First-principles data

compound, symmetry, system, theory, remark, result
"Mo_Si in CoSi(100) (Co/Si-terminated, site depth 3.0 Å)", -, -, rev-vdW-DF2, this method missed its lab check on pure metals; the clean slab may be magnetic, "substitution energy (Mo taken from solid Mo, Si returned to solid Si) 1.96 eV"
the reaction Ti(CH2)* → Ti* + CH2* on Al-terminated γ-TiAl(110), -, -, harmonic transition-state theory on r2SCAN+rVV10//rev-vdW-DF2, "the same calculation in rev-vdW-DF2 missed its lab check on barriers; the energy of spin polarization is rev-vdW-DF2's; the saddle has no imaginary mode on a rigid slab; the barrier may be too low, as DFT didn't follow the whole path; the slab's lower magnetic state isn't used", "log10 of the backward rate constant in s⁻¹ (300 °C, per site at unit coverages) 6.9"
(101) surface of α-cristobalite SiO2 with a single-silanol density of 4.9 nm⁻², -, "O atom (in a molecule with no bond to the surface; bonded to C and Si; accepting an H bond from O) of intact adsorbed SiMe3(OMe), adsorption density 0.61 nm⁻²", r2SCAN ΔSCF on r2SCAN+rVV10 geometries, "its lab check passed, but had no case like this", "core-level O 1s binding energy (from the vacuum level of the adsorbate-free surface, calibrated to one measured line) 538.03 eV; core-level O 1s binding-energy shift (relative to the substrate's own line) 0.06 eV; initial-state part of the O 1s shift (relative to the substrate's own line) 0.08 eV; final-state (screening) part of the O 1s shift (relative to the substrate's own line) -0.02 eV"
InGaZnO4 in the amorphous state, -, "O atom (bonded to 3 In and 1 Ga; 3.04 Å from the defect) at interstitial H (charge +1; as a hydroxyl; nearest metals In at 2.4 Å, In at 2.6 Å, Ga at 2.9 Å, In at 3.0 Å and Ga at 3.1 Å)", r2SCAN, "not checked against measurements; a learned potential made the glass; without the cell's charged background, about 0.2 eV higher per unit of positive charge; with the core hole its sign may differ", initial-state O 1s binding-energy shift (relative to its element's mean in the defect-free film) 0.33 eV; initial-state O 1s binding-energy shift (relative to the same atom without the defect) 0.36 eV
sinoite (Si2N2O), -, "pair made of an oxygen-on-nitrogen antisite defect and a nitrogen-on-oxygen antisite defect, charge -2, C1 symmetry, atom: the defect's O, with 2 Si as neighbours", r2SCAN, the structure may be metastable in r2SCAN, "on-site force constant (stiffest axis, with all other atoms held) 20.8 eV/Å²; on-site force constant (middle axis, with all other atoms held) 14.6 eV/Å²; on-site force constant (softest axis, with all other atoms held) 10.2 eV/Å²"
"MoO2I2/CH3CH2OH process for Mo, MoO2I2(g) + 3 CH3CH2OH(g) → Mo(s) + 3 CH3CHO(g) + 2 H2O(g) + 2 HI(g)", -, -, optB88-vdW//rev-vdW-DF2, "this method missed its lab check, putting depositions too far uphill", electronic reaction energy 3.43 eV; reaction free energy with each gas at 1 bar (200 °C) 0.86 eV; reaction free energy with each gas at 1 bar (300 °C) 0.43 eV; reaction free energy with each gas at 1 bar (400 °C) -0.01 eV
an isolated pair of neutral Te and Ir atoms, -, "lowest electronic state found, relative to the separate atoms", scalar-relativistic Hartree-Fock, not checked against measurements, interaction energy (0.4 Å apart) 8615.4 eV; interaction energy (0.45 Å apart) 5993.2 eV; interaction energy (0.5 Å apart) 4315.9 eV; interaction energy (0.6 Å apart) 2404.5 eV; interaction energy (0.7 Å apart) 1390.4 eV; interaction energy (0.8 Å apart) 827.0 eV
interstitial O at the coincidence interface of Al3Sc(111) with N-terminated TiN(111), -, "one solute atom per 0.87 nm², matched at 1:4 surface cells, rotated by 0°, TiN strained by -3.4% and -3.4%", PBEsol, "not checked against measurements; an idealized interface, with no sites tried inside the TiN", segregation energy from an interstitial site in bulk Al3Sc (negative if bound) (most stable site) -0.92 eV
gas-phase dissociative ionization e⁻ + TeMe(SH) → Te(SH) + CH3⁺ + 2 e⁻, -, -, PBE0-D3(BJ)//ωB97X-D3(BJ), not checked against measurements, thermochemical threshold energy at 0 K 12.14 eV
gas-phase reaction MgCp2 + NH3 → MgCp(NH2) + CpH, -, -, PBE0-D3(BJ), -, magnitude of the transition state's imaginary frequency 240 cm-1; N-H distance in the transition state (breaking bond) 1.765 Å; Mg-C distance in the transition state (breaking bond) 3.298 Å; C-H distance in the transition state (forming bond) 1.179 Å; Mg-N distance in the transition state (forming bond) 1.969 Å
"Y-doped ZnO (P63mc, 2.78% of Zn sites substituted, 1.2×10²¹ cm⁻³)", -, "neutral dopants in a periodic supercell, undoped r2SCAN lattice parameters, without SOC", TASK on r2SCAN geometries, not checked against measurements, shift of the valence band edge on doping (aligned at the host's cores) -0.013 eV; spectral weight kept by the valence band edge 90 %; share of the valence band edge on Y 0.1 %; shift of the conduction band edge on doping (aligned at the host's cores) -0.017 eV; spectral weight kept by the conduction band edge 96 %; share of the conduction band edge on Y 1.5 %
amorphous ternary oxide containing indium and gallium in a mole ratio of 1 to 1, -, "In atom (neighbours O at 2.15, 2.15, 2.16, 2.19, 2.25 and 2.27 Å; nearest metal Ga at 3.24 Å; 3.62 Å from the defect) at an O vacancy holding one H (charge 0; as H on metal; the missing O was bonded to 3 In and 1 Ga; nearest metals In at 1.6 Å, Ga at 2.2 Å, In at 2.3 Å, In at 3.3 Å and Ga at 3.6 Å)", LAK on r2SCAN geometries, a learned potential made the glass; this form is never the stable one in HSE06, net s spin on the atom (in its PAW sphere) 0.001 electrons; net p spin on the atom (in its PAW sphere) 0.001 electrons; net d spin on the atom (in its PAW sphere) 0.001 electrons
RuAl, Pm-3m, [100] tensile deformation with full transverse and shear relaxation, r2SCAN, -, distance between the Ru-Ru neighbours that the load stretches most (at 20% tensile strain) 3.577 Å
an N vacancy near the interface of Si3N4 on the polar faces of GaN, -, "1.4 Å into the amorphous Si3N4 from interface 2, the N face, (000-1), of GaN against Si3N4, at a site bonded to 3 Si", HSE06, one site in one model; this method missed its lab check, isotropic Si-29 hyperfine coupling of the atom with the most spin (charge state 0) -621.4 MHz
Si-terminated IrSi(011) slab (axes b < a < c) carrying adsorbed SiH, -, -, rev-vdW-DF2, -, shortest bond from adsorbate Si to surface Ir 2.45 Å; shortest bond from adsorbate Si to surface Si 2.54 Å; Si-H bond length within the adsorbate 1.50 Å
Ga2O3 in the amorphous state, -, "O atom (bonded to 3 Ga; 3.32 Å from the defect) at an O vacancy (charge +2; the missing O was bonded to 3 Ga; nearest metals Ga at 1.9 Å, Ga at 2.1 Å, Ga at 2.3 Å, Ga at 3.0 Å and Ga at 3.1 Å)", LAK on r2SCAN geometries, such values missed their lab check; a learned potential made the glass; includes a lasting rearrangement of the glass, quadrupole coupling C_Q of ¹⁷O 4.38 MHz